Computed values

rev-vdW-DF2 predicts that H2* on F-precovered Ir(211), 14.6 F nm⁻² (slab area 1.09 × 10⁻¹⁴ cm² per cell) (remark: this method missed its lab check on clean surfaces; the layer has a lower arrangement that the search missed) has an adsorption energy (negative if bound) of -0.06 eV.

HSE06-D3//r²SCAN+rVV10 predicts that iPrOH adsorbed on bare GaAs(110) (0.74 intact molecules per nm²) (remark: the same calculation in r2SCAN+rVV10 missed its lab check) has an adsorption energy (negative if bound) of -1.15 eV.

rev-vdW-DF2 predicts that Si2H6 adsorbed on the mixed cobalt/silicon-terminated (100) face of CoSi already covered with 8.5 chlorine atoms per square nanometer (slab area 1.17 × 10⁻¹⁴ cm² per cell) (remark: this method missed its lab check on clean surfaces; the surface itself rearranges; it may split as it lands) has an adsorption energy (negative if bound) of -0.30 eV.

rev-vdW-DF2 gives Ti(CH3CH(CH3)O)4 adsorbed on Si-terminated C54-TiSi2(111) precovered with 7.7 CH3 per nm² (slab area 1.82 × 10⁻¹⁴ cm² per cell) (remark: this method missed its lab check on clean surfaces; the surface itself rearranges; an adsorbed state may be short-lived) an adsorption energy (negative if bound) of -0.81 eV.

r²SCAN+rVV10 gives EtOH adsorbed on chlorinated α-Al2O3(0001), with 5.1 terminal Cl and 5.1 bridging OH per nm² (0.73 intact molecules per nm²) (remark: not checked against measurements) an adsorption energy (negative if bound) of -1.13 eV.

optB88-vdW//rev-vdW-DF2 predicts that SiH3Cl adsorbed on Si-terminated tetragonal MoSi2(112) precovered with 3.6 (Cp) per nm² (slab area 1.65 × 10⁻¹⁴ cm² per cell) (remark: the same calculation in rev-vdW-DF2 missed its lab check on clean surfaces; the search may have missed a lower arrangement of the layer) has an adsorption energy (negative if bound) of -0.40 eV.

rev-vdW-DF2 gives N2H4 on Ru(0001) precovered with C5HF6O2 (hfac) at 1.3 per nm² (1.59 nm² cell, hfac: hexafluoroacetylacetonate) (remark: this method missed its lab check on clean surfaces) an adsorption energy (negative if bound) of -2.49 eV.

HSE06-D3//r²SCAN+rVV10 gives W(CO)6 adsorbed on fluorinated bixbyite In2O3(111), with 3.4 bridging F per nm² (coverage 0.56 per nm², intact) (remark: not checked against measurements) an adsorption energy (negative if bound) of -0.81 eV.

RPBE//rev-vdW-DF2 predicts that additional Zn adatom on Mo(110) already carrying 14.3 Zn atoms/nm² (slab area 1.75 × 10⁻¹⁴ cm² per cell) (remark: the same calculation in rev-vdW-DF2 missed its lab check on clean surfaces) has an adsorption energy (negative if bound) of -0.29 eV.

r²SCAN+rVV10 predicts that perfluoro-1,3-butadiene on the bare Cu(100) surface (0.99 intact molecules per nm²) (remark: this method missed its lab check) has an adsorption energy (negative if bound) of -1.26 eV.

r²SCAN+rVV10 predicts that AsH3/aminated m-HfO2(001) (3.8 μ-NH2 and 3.8 μ-OH per nm²) (0.95 intact molecules per nm²) (remark: not checked against measurements; the surface is metastable, as it has a lower form) has an adsorption energy (negative if bound) of -0.45 eV.

optB88-vdW//rev-vdW-DF2 predicts that AlHF2 adsorbed on Al-terminated NiAl(100) (remark: the same calculation in rev-vdW-DF2 missed its lab check) has an adsorption energy (negative if bound) of -2.57 eV and a formation energy (against Al(s), HF(g) and H2(g)) of -5.06 eV.

RPBE//rev-vdW-DF2 predicts that SiHCl3 adsorbed on Ni/Si-terminated NiSi(111) precovered with 1.7 CH2CHCH2 per nm² (1.16 nm² cell) (remark: the same calculation in rev-vdW-DF2 missed its lab check on clean surfaces) has an adsorption energy (negative if bound) of 0.26 eV and a change in adsorption energy from the clean surface (positive if weaker) of 0.05 eV.

r²SCAN+rVV10//rev-vdW-DF2 predicts that atomic Cl on Si-terminated Mo3Si(110) with 5.9 Si per nm² preadsorbed (slab area 1.35 × 10⁻¹⁴ cm² per cell) (remark: the same calculation in rev-vdW-DF2 missed its lab check on clean surfaces) has an adsorption energy (negative if bound) of -2.85 eV and a change in adsorption energy from the clean surface (positive if weaker) of 0.50 eV.

RPBE//rev-vdW-DF2 gives SiH3Cl/TaSi2(10-12) (Si termination, CH3O precoverage 7.9 nm⁻²) (slab area 1.53 × 10⁻¹⁴ cm² per cell) (remark: the same calculation in rev-vdW-DF2 missed its lab check on clean surfaces; the surface itself rearranges; an adsorbed state may be short-lived; it may split as it lands; the layer has a lower arrangement that the search missed; the search may have missed a lower arrangement of the layer; may include a further rebuilding of the surface) an adsorption energy (negative if bound) of 0.94 eV and a change in adsorption energy from the clean surface (positive if weaker) of 1.13 eV.

RPBE//rev-vdW-DF2 gives SiH2I2 on Si-terminated tetragonal WSi2(112) with 6.4 preadsorbed Br atoms per nm² (slab area 1.24 × 10⁻¹⁴ cm² per cell) (remark: the same calculation in rev-vdW-DF2 missed its lab check on clean surfaces; the surface itself rearranges; the layer has a lower arrangement that the search missed) an adsorption energy (negative if bound) of 0.27 eV and a change in adsorption energy from the clean surface (positive if weaker) of 0.09 eV.

r²SCAN+rVV10 gives Ti(OiPr)4 adsorbed on bare GaN(10-10) (0.55 intact molecules per nm²) (remark: not checked against measurements) an adsorption energy (negative if bound) of -4.30 eV.

RPBE//rev-vdW-DF2 predicts that SiHF3 adsorbed on Si-terminated ZrSi2(021) (axes c < a < b) (remark: the same calculation in rev-vdW-DF2 missed its lab check) has an adsorption energy (negative if bound) of 0.07 eV and a formation energy (against HF(g), SiH4(g) and H2(g)) of -3.45 eV.

r²SCAN+rVV10 predicts that SiH3(NMe2) adsorbed on amorphous Ta2O5 with 4.7 OH per nm² (0.79 intact molecules per nm²) (remark: not checked against measurements; one small patch, and a learned potential made the glass; the surface is metastable, as it has a lower form) has an adsorption energy (negative if bound) of -1.29 eV.

rev-vdW-DF2 gives Al(CH3CH(CH2)CH3)2(EtCp) adsorbed on Al-terminated Ni2Al3(10-11) (remark: this method missed its lab check; an adsorbate's ring lies on the surface, and has nearly left its metal) an adsorption energy (negative if bound) of -2.16 eV and a formation energy (against Al(s), CH4(g) and H2(g)) of 9.89 eV.

HSE06-D3//r²SCAN+rVV10 gives C2H6 adsorbate on Si(111) with a complete Si–Cl termination layer (0.87 intact molecules per nm²) (remark: not checked against measurements) an adsorption energy (negative if bound) of -0.18 eV.

optB88-vdW//rev-vdW-DF2 gives O3 adsorbed on CH2CHCH2-precovered Rh(211) with 2.8 CH2CHCH2 per nm² (slab area 1.07 × 10⁻¹⁴ cm² per cell) (remark: the same calculation in rev-vdW-DF2 missed its lab check on clean surfaces; an adsorbed state may be short-lived; it may split as it lands) an adsorption energy (negative if bound) of -2.88 eV and a change in adsorption energy from the clean surface (positive if weaker) of 0.25 eV.

r²SCAN+rVV10 gives W(CO)6 adsorbed on bare Si0.5Ge0.5(100), with buckled dimers (p(2×2)) (coverage 0.82 per nm², intact) (remark: this method missed its lab check; one random arrangement of the alloy) an adsorption energy (negative if bound) of -0.52 eV.

r²SCAN+rVV10//rev-vdW-DF2 predicts that SiHCl3 on CH2CHCH2-precovered (2.9 nm⁻²) Ni-terminated δ-Ni2Si(100), b<a<c (slab area 1.05 × 10⁻¹⁴ cm² per cell) (remark: the same calculation in rev-vdW-DF2 missed its lab check on clean surfaces; the layer rearranges into a higher form than its reference, and a lower one may exist; a pose with a barely broken bond is lower; an adsorbed state may be short-lived) has an adsorption energy (negative if bound) of -0.74 eV.